Computed values

formula  system  functional  remark  result
MoO2Br2 adsorbed on Si-terminated tetragonal MoSi2(112) precovered with 6.5 Br per nm²  1.24 nm² cell  optB88-vdW//rev-vdW-DF2  the same calculation in rev-vdW-DF2 missed its lab check on clean surfaces; the surface itself rearranges; it may split as it lands; the layer has a lower arrangement that the search missed  E_ad (negative = bound) -2.06 eV
Mo(C6H6)2 adsorbed on Mo(321) with a precoverage of 6.6 CO nm⁻²  in-plane cell area 1.67 nm²  rev-vdW-DF2  this method missed its lab check on clean surfaces; a bond is so stretched that an adsorbate may be little more than its pieces  E_ad (negative = bound) -3.64 eV
OH adsorbed on hydroxylated monoclinic ZrO2(001), with 7.5 bridging OH per nm²  intact molecule, surface coverage 0.93 nm^-2  RPBE-D3//r2SCAN+rVV10  not checked against measurements  energy of adsorption, negative when adsorption is favorable -1.24 eV
NF3 adsorbed on bare Cu(100)  coverage 0.99 per nm², intact  vdW-DF2  the same calculation in r2SCAN+rVV10 missed its lab check; at best metastable, as a reacted form is lower in r2SCAN+rVV10  energy of adsorption, negative when adsorption is favorable -0.16 eV
H2O2 adsorbed on Ir(111) precovered with 3.1 acac per nm²  1.61 nm² cell, acac: acetylacetonate  rev-vdW-DF2  this method missed its lab check on clean surfaces; the layer has a lower arrangement that the search missed; the search may have missed a lower arrangement of the layer  E_ad (negative = bound) -0.45 eV
HI on the methylcyclopentadienyl-modified Rh(111) slab (initial MeCp surface density 1.9 per nm²)  in-plane cell area 1.57 nm²  RPBE//rev-vdW-DF2  the same calculation in rev-vdW-DF2 missed its lab check on clean surfaces; a bond is so stretched that an adsorbate may be little more than its pieces; includes a transfer of charge that depends on the cell, and is probably overstated  E_ad (negative = bound) 0.01 eV
Ru(Me-amd)2(CO)2 adsorbed on Ru(10-15) precovered with 17.7 Si per nm²  1.69 nm² cell, Me-amd: N,N'-dimethylacetamidinate  RPBE//rev-vdW-DF2  the same calculation in rev-vdW-DF2 missed its lab check on clean surfaces; the layer is metastable  E_ad (negative = bound) -0.13 eV
Co(tmeda)Cl2 adsorbed on Si-terminated CoSi2(111) precovered with 6.1 Co per nm²  1.49 nm² cell, tmeda: tetramethylethylenediamine  rev-vdW-DF2  this method missed its lab check on clean surfaces; an adsorbed state may be short-lived  E_ad (negative = bound) -2.59 eV
CF2 adsorbed on GaN(10-10) with one NH2 on each top Ga and one H on each top N  intact molecule, surface coverage 1.01 nm^-2  r2SCAN+rVV10  not checked against measurements; at best metastable, as a reacted form is lower in r2SCAN+rVV10  energy of adsorption, negative when adsorption is favorable -1.22 eV
Al(CH3)Cl2 adsorbate on the CoAl(110) slab with mixed Al–Co termination and a pre-existing Al adlayer of 13.2 atoms/nm²  in-plane cell area 0.91 nm²  RPBE//rev-vdW-DF2  the same calculation in rev-vdW-DF2 missed its lab check on clean surfaces; a bond is so stretched that an adsorbate may be little more than its pieces  E_ad (negative = bound) -0.93 eV
H2 adsorbate on the clean (111) surface of palladium  intact molecule, surface coverage 0.95 nm^-2  vdW-DF2  the same calculation in r2SCAN+rVV10 missed its lab check; at best metastable, as a reacted form is lower in r2SCAN+rVV10  energy of adsorption, negative when adsorption is favorable -0.07 eV
OH on fluorinated α-Al2O3(1-102), terminal F density 8.2 nm⁻², bridging F density 8.2 nm⁻²  intact molecule, surface coverage 0.82 nm^-2  rev-vdW-DF2//r2SCAN+rVV10  not checked against measurements; the gap nearly closes, so it's sensitive to the cell and method; the surface is metastable, as it has a lower form; a bond of the surface opens  energy of adsorption, negative when adsorption is favorable -1.84 eV
Zr(NEtMe)4 adsorbed on 4H-SiC(0001), with one H on each top Si atom  intact molecule, surface coverage 0.64 nm^-2  r2SCAN+rVV10  not checked against measurements  energy of adsorption, negative when adsorption is favorable -0.61 eV
AlH2(EtCp) adsorbed on Al-terminated Ni2Al3(10-11)  -  rev-vdW-DF2  this method missed its lab check; an adsorbate's ring lies on the surface, and has nearly left its metal  E_ad (negative = bound) -2.45 eV; formation energy w.r.t. Al(s) + CH4(g) + H2(g) 5.27 eV
CH3CH2CH2CH3 on Al/Cu-terminated η2-CuAl(001) (axis setting b < c < a)  -  RPBE//rev-vdW-DF2  the same calculation in rev-vdW-DF2 missed its lab check  E_ad (negative = bound) 0.19 eV; formation energy relative to CH4(g) and H2(g) 2.58 eV
CF2 adsorbed on GaAs(100)-(2×2), ending in As-S pairs  coverage 0.78 per nm², intact  r2SCAN+rVV10  not checked against measurements; at best metastable, as a reacted form is lower in r2SCAN+rVV10; a bond of the surface opens  energy of adsorption, negative when adsorption is favorable -1.68 eV